Calculated properties

Formula  System  Theory  Remark  Result
P21/c HfO2 with N and H substituting for 3.12% and 3.12% of the anions respectively  supercell of Hf32O60N2H2, σij = 0 for all components  r2SCAN+rVV10  -  unit-cell angle β 99.6 degrees; volume per cation 34.32 Å³
amorphous gallium-zinc oxide (1:5 Ga:Zn)  H atom (neighbours Zn at 1.69 Å (which has 3 O), Zn at 1.88 Å (4 O); nearest O at 2.58 and 2.71 Å) at an O vacancy with one H 2.8 Å away (charge -1; as H on metal; the missing O was bonded to 1 Ga and 2 Zn; the metals nearest to the vacant site are Zn at 1.5 Å, Ga at 1.6 Å, Zn at 1.9 Å, Zn at 3.2 Å and Zn at 3.5 Å)  DFT-r2SCAN  such values missed their lab check, which had only other elements; a learned potential made the glass; metals trap two of the electrons, and in HSE06 such forms are almost never as stable as charge +1  C_Q(²H) 0.039 MHz; EFG tensor asymmetry 0.73
Si_2O≡Si dangling bond near the Si(001)/Al2O3 interface  0.6 Å into the Si from interface 2, the lower (001) face of Si against Al2O3, total charge 0, reaction: Si• + NH3 → Si-NH2 + H  HISS  one path at one site in one model; the bonds that change differ from those named; the released atom ends up bonded, not free; not checked against measurements  apparent activation energy relative to the separated neutral dangling bond and gas-phase NH3 1.00 eV; final-state energy relative to the isolated neutral dangling bond and gas-phase NH3 -0.15 eV
amorphous InGaZnO4 with 6.9 OH/nm²  reaction O-Zr(C5H5)(NMe2)2* + H2O → O-Zr(C5H5)(NMe2)(OH)* + HNMe2 (co-reactant's ligand exchange; following O-H* + ZrCp(NMe2)3 → O-Zr(C5H5)(NMe2)2* + HNMe2; the grafted Zr is bonded to two O of the surface), 1.16 nm² simulation cell  HSE06-D3(BJ)//r2SCAN+rVV10  not checked against measurements; one patch of a glass that a learned potential made  precursor-state adsorption energy before reaction (negative = bound) -0.92 eV; net reaction energy including product desorption, from separated reactants to separated products 0.58 eV; E(separated products, best site found) − E(separated reactants) -0.47 eV; E(adsorbed products) − E(separated reactants), before desorption -1.05 eV; desorption energy of the gaseous product 1.64 eV
InN (10-10) surface, otherwise clean  reaction H2(g) + C2H5* → H* + C2H6(g) (exchange with a surface group; the molecule's H atom bonds to the surface group's C atom, and the rest of the molecule stays on the surface) at a surface In atom, next to an H-covered N atom, in-plane cell area 1.61 nm²  r2SCAN+rVV10  -  ΔE_ZPE of the intrinsic activation barrier (adsorbed state → TS) -0.02 eV; zero-point energy correction to the transition-state energy relative to the separated reactants 0.07 eV; zero-point energy correction to the adsorption energy before reaction 0.09 eV; ZPE(separated products) − ZPE(separated reactants) 0.16 eV
zinc(II) oxide  pair made of Zn-site Ag and Zn-site Si (Ag_Zn–Si_Zn), charge +1, C1 symmetry, local vibrational mode: the 5th highest of 5, in a phonon gap  DFT-r2SCAN  -  fraction of the mode's kinetic energy localized on the defect's Si atom 0.12; KE(O)/KE(mode) for O at 1.67 Å from defect Si (higher ratio of 2 such atoms) 0.10; kinetic energy distribution (KED) fraction for one zinc atom in the vicinity of the defect 0.08; fractional contribution to the kinetic energy of the mode from one oxygen atom located 1.63 Å from the defect silicon 0.07; fractional contribution to the kinetic energy of the mode from one oxygen atom located 1.66 Å from the defect silicon 0.06; KE(O)/KE(mode) for O at 1.67 Å from defect Si (lower ratio of 2 such atoms) 0.06
oxygen vacancy close to the interface between SiO2 and the polar faces of 4H-SiC (model 3)  3.2 Å inside the amorphous SiO2 layer from interface 1, which it forms with the Si face ((0001)) of 4H-SiC, at a site with 2 bonds to Si  HISS  one site in one model; shallow levels aren't counted  stable charge state q at EF = EV (4H-SiC) 2 e; equilibrium charge state at EF = EC in 4H-SiC 0.00 e
amorphous Ga2O3  O atom (bonded to 3 Ga; 3.20 Å from the defect) at an O vacancy holding one H (charge -1; as H on metal; the missing O was bonded to 3 Ga; nearest metals Ga at 1.7 Å, Ga at 1.9 Å, Ga at 2.1 Å, Ga at 3.1 Å and Ga at 3.3 Å)  LAK on r2SCAN geometries  such values missed their lab check; a learned potential made the glass; metals trap two of the electrons; includes a lasting rearrangement of the glass  ¹⁷O quadrupole coupling C_Q (eQV_zz/h) 4.81 MHz
pristine RuAl (110) facet  C atom (bonded to O and Co, and to 2 Ru and Al of the surface; one of 2 alike) of intact adsorbed dicobalt hexacarbonyl tert-butylacetylene, coverage 1.00 × 10¹⁴ cm⁻²  r2SCAN+rVV10  partly dissociated, with a bond stretched by over 18%; at best metastable, as a reacted form is lower  d_C-O 1.23 Å; d_C-Co 1.91 Å; closest C–Ru contact distance to the surface 2.01 Å; length of the longest bond from carbon to surface ruthenium 2.28 Å; C(adsorbate)-Al(surface) bond distance 2.37 Å; perpendicular height above the outermost heavy atom of the adsorbate-free substrate 1.6 Å
antipolar orthorhombic (Pbca) HfO2 doped with 6.25 cat.% Y, charge-compensated by oxygen vacancies on 1.56% of the O sites  epitaxial constraint: polar phase (111), biaxial strain 0%, orientation of lowest energy for this phase, 1 SQS, Hf30Y2O63  DFT-PBEsol  not checked against measurements  film energy relative to the polar orthorhombic phase (Pca2_1) film -10.3 meV per formula unit
the aqueous cleavage of the Si-N bond of Si(NH2)2F-NHSiH3 (a cluster model of silicon nitride) by HCl  3 further explicit waters, etchant at 1 mol/L, its parts already together, associative path  DLPNO-CCSD(T)/CBS//B3LYP-D4 plus ωB97M-V/SMD solvation  this method missed its lab check; the change with temperature is unreliable; probably overstates the barrier, as another protonated group would leave first; another of the molecules may react from a side branch more easily; ωB97M-V's Si-N barriers are far below those from measured etch rates  log10 of the per-bond transition state theory rate in s⁻¹ at 80 °C with 1 M preformed etchant complex 1.1
reaction Rh(C2H4)2(Cp)* → Rh(C2H4)2* + (Cp)* on Rh(211) precovered with 7.3 CO per nm²  periodic surface cell of 1.78 square nanometres  r2SCAN+rVV10//rev-vdW-DF2  the same calculation in rev-vdW-DF2 missed its lab check on clean surfaces' barriers; an adsorbate's ring lies on the surface, and has nearly left its metal; an adsorbed state may be short-lived; only an estimate, as no saddle converged; the slab's lower magnetic state isn't used; the top lies below the separated reactants or products  activation barrier relative to the adsorbed reactant -0.06 eV
gas-phase ligand exchange between SnH2(CH3)2 and SiH4 to form SnH3(CH3) and SiH3CH3  -  transition-state theory with Eckart tunneling on CCSD(T)//ωB97X-D3(BJ)  not checked against measurements; its basis overbinds saddles with such heavy atoms, so the barrier is probably too low  log10 rate constant (cm3 molecule-1 s-1, 100 °C, high-P limit) -51.1; log10 rate constant (cm3 molecule-1 s-1, 200 °C, high-P limit) -43.1; log10 rate constant (cm3 molecule-1 s-1, 300 °C, high-P limit) -37.8; log10 rate constant (cm3 molecule-1 s-1, 400 °C, high-P limit) -34.1
the aqueous cleavage of the Ge-O bond of Ge(OH)-OGeOH (a cluster model of GeO) by H2O2 (keeping its O-O bond)  3 further explicit waters, etchant at 1 mol/L, associative path  ωB97M-V/C-PCM//B3LYP-D4  this method missed its lab check; the change with temperature is unreliable  base-10 logarithm of the per-bond Eyring rate in s⁻¹ at 80 °C and an etchant concentration of 1 mol L⁻¹ 5.7
(10-10)-oriented β-phase Si3N4 with 3 Cl in place of each of 3.0 N atoms per nm² of its originally bare surface  reaction N(surface) + 3 HCl(g) → 3 Cl(surface) + NH3(g), in-plane supercell area: 1.32 nm2  RPBE//r2SCAN+rVV10  not checked against measurements; a rebuilt layer, which a real surface needn't reach; this coverage is unstable against its neighbours, or a lower structure was missed  mean reaction energy between 2.3 nm⁻² and this coverage -3.00 eV
reaction AlH(CH3)2* → AlH(CH3)* + CH3* on Al/Sc-terminated Al3Sc(111) precovered with 2.5 (MeCp) per nm²  periodic surface cell of 2.03 square nanometres  harmonic transition-state theory on rev-vdW-DF2  this method missed its lab check on clean surfaces' barriers; the surface itself rearranges; may include a further rebuilding of the surface  log10 of the reverse rate coefficient in s⁻¹ per surface site at 300 °C, for unit coverages of the reacting species 7.0; common logarithm of the reaction probability per surface collision from the gas phase at 300 °C, layer blocking not included -0.5